Simulation summary

formula, space group, case, theory, remark, average outward relaxation of the first-neighbor shell around the defect [Å], maximum change in position of a host atom [Å]
cubic SrPd4Ag, F-43m, "neutral V_Ag, 24-atom cell", r2SCAN meta-GGA, -, 0.009, 0.140
rhombohedral InAlAsSb, R3m, "neutral V_In (next to 1 As and 3 Sb), 32-atom cell", r2SCAN meta-GGA, -, -0.417, 0.473
tetragonal Sr2NiTeO6, I4/m, "neutral V_Sr, 30-atom cell", r2SCAN meta-GGA, not the ground state, 0.071, 0.176
hexagonal Hf6ZnGa2, P-62m, "neutral Hf_Ga, 27-atom cell", r2SCAN meta-GGA, -, 0.081, 0.165
InAl3P4, R3m, "neutral P vacancy (site 1 of 4), 32-atom cell", r2SCAN meta-GGA, -, -0.175, 0.307
trigonal Mn2SnF6, P-31m, "neutral V_Mn, 27-atom cell", HSE06 hybrid DFT, -, 0.304, 0.469
tetragonal Ba2MgAg3Sn4, P-4m2, "neutral V_Ag (5-fold site), 30-atom cell", r2SCAN meta-GGA, -, -0.106, 0.154
triclinic Pd7Cu4In, P-1, "neutral Pd_Cu (next to 3 Cu and 9 Pd), 24-atom cell", r2SCAN meta-GGA, -, 0.028, 0.064